Simulation summary

* glassy HfO2, one triplet O2 molecule, diffusion bottleneck in a single cell, its center 1.52 Å from the closest atom of the guest-free glass, closest contact d(O···O) = 2.11 Å: r2SCAN+rVV10 (remark: a learned potential made the glass; bonds of the glass change; the search can miss sites where the gas takes an electron or reacts; for the intact gas, which may also react with the glass; the gas only turns or shifts at the saddle; the gas is partly an ion, which semilocal DFT favours; some of the gas's spin passes to the glass; a lower path may be missing) hop length 0.4 Å, maximum net host-atom displacement Δr_max for the jump 0.7 Å, barrier height of that single hop above the higher of its two minima, at coarser numerical settings 0.10 eV, ΔE‡ for that one hop from the deeper to the shallower site (coarser settings) 0.17 eV
* Si dangling bond with three C neighbors and an added O atom near the polar 4H-SiC/SiO2 interface in model 3, depth 0.7 Å in the 4H-SiC, SiO2 on Si-face (0001), interface 1: DFT-r2SCAN (remark: one site in one model; shallow levels aren't counted; a lower structure may be missing) equilibrium defect charge at EF − EV = 0, referenced to the 4H-SiC valence band 0.00 e, q at EF = E_CBM (4H-SiC) -1 e